Computed values

MnPt [P4/mmm, no. 123], Si<sub>Mn</sub> defect, on 1 of 16 sublattice sites
functional: r2SCAN meta-GGA
remark: not the ground state
DOS within ~0.4 eV of E<sub>F</sub>: 0.280 states/eV per atom
degree of spin polarisation around E<sub>F</sub>: -3.27 %
net spin magnetization integrated over the cell: 67.54 μ_B
largest local magnetic moment (spin contribution): 4.194 μ_B

PtYCa<sub>2</sub>Sr [P2/m, no. 10]
functional: DFT-LDA
DOS within ~0.4 eV of E<sub>F</sub>: 0.781 states/eV per atom

Gd4Sb3 [I-43d], Zr substituting for Gd, 1 in 16
functional: DFT (PBEsol)
DOS within ~0.4 eV of E<sub>F</sub>: 2.409 states/eV per atom
degree of spin polarisation around E<sub>F</sub>: -69.08 %
net spin magnetization integrated over the cell: 111.3 μ_B
largest local magnetic moment (spin contribution): 7.227 μ_B

Sc<sub>4</sub>Ge<sub>3</sub> [I-43d, no. 220], Si<sub>Ge</sub> defect, on 1 of 12 sublattice sites
functional: LAK
remark: doubtful: the average over energy may be far from the value at the Fermi level itself, and can even change the other way
DOS within ~0.4 eV of E<sub>F</sub>: 0.452 states/eV per atom

PtTaGe [P2<sub>1</sub>/m, no. 11]
functional: optB86b-vdW
DOS within ~0.4 eV of E<sub>F</sub>: 0.383 states/eV per atom

In<sub>2</sub>La<sub>5</sub>As [I4/mcm, no. 140], Sn<sub>As</sub> defect, on 1 of 4 sublattice sites
functional: DFT-LDA
DOS within ~0.4 eV of E<sub>F</sub>: 1.009 states/eV per atom

TaCaGe [P4/nmm, no. 129], C<sub>i</sub> (q = 0) defect, supercell of 24 atoms
functional: HSE12s
DOS within ~0.4 eV of E<sub>F</sub>: 0.188 states/eV per atom

Ti2TaNbC4 [I4/mmm], neutral C vacancy (next to 1 Nb, 1 Ta and 4 Ti), 32-atom cell
functional: r²SCAN+SOC
DOS within ~0.4 eV of E<sub>F</sub>: 0.302 states/eV per atom

Pd2Au7 [P-31m], Ag substituting for Au (next to 6 Au and 6 Pd), 1 in 21
functional: DFT (PBEsol)
DOS within ~0.4 eV of E<sub>F</sub>: 0.362 states/eV per atom

Pt<sub>3</sub>B [P222<sub>1</sub>, no. 17], Al<sub>B</sub> defect, on 1 of 8 sublattice sites
functional: DFT (PBEsol)
DOS within ~0.4 eV of E<sub>F</sub>: 0.495 states/eV per atom

PtRh<sub>5</sub> [P-62m, no. 189], V<sub>Pt</sub> (q = 0) defect, supercell of 36 atoms
functional: HSE06 hybrid DFT
DOS within ~0.4 eV of E<sub>F</sub>: 1.243 states/eV per atom

V<sub>3</sub>C<sub>2</sub>Si [P6<sub>3</sub>/mmc, no. 194]
functional: DFT-LDA
DOS within ~0.4 eV of E<sub>F</sub>: 0.701 states/eV per atom

Bi<sub>2</sub>GaZr<sub>3</sub>TaHf<sub>2</sub> [Amm2, no. 38]
functional: AM05
DOS within ~0.4 eV of E<sub>F</sub>: 0.626 states/eV per atom

RuRh3Co2Al6 [P4/mmm], neutral Co vacancy, 48-atom cell
functional: r²SCAN+rVV10
DOS within ~0.4 eV of E<sub>F</sub>: 0.309 states/eV per atom
degree of spin polarisation around E<sub>F</sub>: 11.08 %
net spin magnetization integrated over the cell: 2.624 μ_B
largest local magnetic moment (spin contribution): 0.794 μ_B

Zn<sub>7</sub>Ru<sub>9</sub>Sb<sub>8</sub> [Fm-3m, no. 225], Ge<sub>Sb</sub> defect (4-fold site), on 1 of 8 sublattice sites
functional: HISS
DOS within ~0.4 eV of E<sub>F</sub>: 0.445 states/eV per atom

NbW2 [P-3m1], neutral W-on-Nb antisite, 36-atom cell
functional: HSE06 hybrid DFT
DOS within ~0.4 eV of E<sub>F</sub>: 0.386 states/eV per atom